Computed values

Within DFT (r2SCAN), the (110) surface of TiNb2Mo3 (space group Amm2) (7.8 Å film) is found to have a surface energy per unit area of 2.84 J/m².
Within hybrid DFT (HSE06), the SrMoO<sub>4</sub>(100) surface (space group Cmcm, No. 63) (7.6 Å thin film) is found to have a surface energy per unit area of 0.21 J/m².
Within EAM (force field), the W<sub>5</sub>Mo<sub>7</sub>(100) surface (space group C2/m, No. 12) (6.7 Å thin film) is found to have a surface energy per unit area of 2.40 J/m².
Within PET-MAD-S 1.6 (machine-learned potential), the CaAuP(11-20) surface (space group P6<sub>3</sub>/mmc, No. 194) (6.3 Å thin film) is found to have a surface energy per unit area of 0.96 J/m².
Within PET-OMat-S (machine-learned potential), the Zr<sub>2</sub>Sn(101) surface (space group I4/mcm, No. 140) (6.6 Å thin film) is found to have a surface energy per unit area of 1.38 J/m².
the ZrNiSi<sub>2</sub>(001) surface (space group Cmcm, No. 63) (7.6 Å thin film) was studied in BEEF-vdW (remark: doubtful: it includes the strain energy of another functional's geometry), where its surface energy per unit area equals 1.53 J/m².
The (11-20) surface of LiAgC2 (space group P-6m2) (9.4 Å film) was studied in DFT (PBEsol), where its surface energy per unit area equals 0.29 J/m².
Within DFT-LDA, the MnAgAl<sub>2</sub>(110) surface (space group P4/mmm, No. 123) (9.8 Å thin film) (remark: doubtful: it includes the strain energy of another functional's geometry) is found to have a surface energy per unit area of 1.89 J/m².
the PdAuBi<sub>4</sub>(001) surface (space group P2<sub>1</sub>/c, No. 14) (10.2 Å thin film) was studied in DFT (r2SCAN), where its surface energy per unit area equals 0.35 J/m².
The (001) surface of K2NiF4-type K2CoF4 (space group I4/mmm) (6.5 Å film) was studied in DFT (r2SCAN), where its surface energy per unit area equals 0.23 J/m².
the ordered In<sub>0.25</sub>Al<sub>0.75</sub>N(11-20) surface (space group R3m, No. 160) (4.8 Å thin film) was studied in DFT (PBEsol), where its surface energy per unit area equals 1.99 J/m².
Within hybrid DFT (HSE06), the (001) surface of Ta3WRu2 (space group Imma) (6.7 Å film) (remark: doubtful: it includes the strain energy of another functional's geometry) is found to have a surface energy per unit area of 3.29 J/m².
Within DFT (PBEsol), the Y<sub>6</sub>RuRh<sub>5</sub>(010) surface (space group Cmmm, No. 65) (21.5 Å thin film) is found to have a surface energy per unit area of 1.48 J/m².
the Mo<sub>6</sub>Ag(010) surface (space group Fmmm, No. 69) (8.8 Å thin film) was studied in r2SCAN+D3(BJ)-ATM, where its surface energy per unit area equals 2.85 J/m².
the AgCu<sub>8</sub>(10-11) surface (space group R-3, No. 148) (7.6 Å thin film) was studied in DFT (PBEsol), where its surface energy per unit area equals 1.92 J/m².
The (110) surface of FeNiZn2 (space group P4/mmm) (7.4 Å film) was studied in DFT-LDA (remark: doubtful: it includes the strain energy of another functional's geometry), where its surface energy per unit area equals 2.54 J/m².
Within vdW-DF3-opt1, the TaW<sub>2</sub>Mo(010) surface (space group Imm2, No. 44) (11.2 Å thin film) (remark: doubtful: it includes the strain energy of another functional's geometry) is found to have a surface energy per unit area of 3.31 J/m².
the BaTiO<sub>3</sub>(001) surface (space group C2/m, No. 12) (6.0 Å thin film) was studied in MACE-MPA-0 (machine-learned potential), where its surface energy per unit area equals 0.81 J/m².
The (110) surface of AgCd (space group Pm-3m) (7.0 Å film) was studied in DFT-LDA, where its surface energy per unit area equals 0.99 J/m².
Within hybrid DFT (HSE06), the (110) surface of LaPtGe3 (space group P2/m) (12.0 Å film) (remark: doubtful: it includes the strain energy of another functional's geometry) is found to have a surface energy per unit area of 0.91 J/m².
the TiWNi<sub>2</sub>Si<sub>2</sub>(010) surface (space group P2<sub>1</sub>/m, No. 11) (7.2 Å thin film) was studied in DFT (PBEsol), where its surface energy per unit area equals 2.89 J/m².
Within DFT (r2SCAN), the (111) surface of Sc2Ni6B (space group Fm-3m) (4.3 Å film) is found to have a surface energy per unit area of 1.88 J/m².
the Au<sub>6</sub>Ag<sub>2</sub>In(001) surface (space group C2/m, No. 12) (8.2 Å thin film) was studied in HISS (remark: doubtful: it includes the strain energy of another functional's geometry), where its surface energy per unit area equals 1.16 J/m².
Within PET-MAD-S 1.6 (machine-learned potential), the Zr<sub>3</sub>Rh<sub>2</sub>AuAl<sub>3</sub>(10-10) surface (space group P-62m, No. 189) (12.5 Å thin film) is found to have a surface energy per unit area of 2.10 J/m².